First-principles data

compound  space group  theory  ΔHf [eV/atom]
Ba2Ni3Ir5  P6/mmm  DFT (r2SCAN)  0.04
Mg₃SbP  P6₃cm  r²SCAN+rVV10  -0.63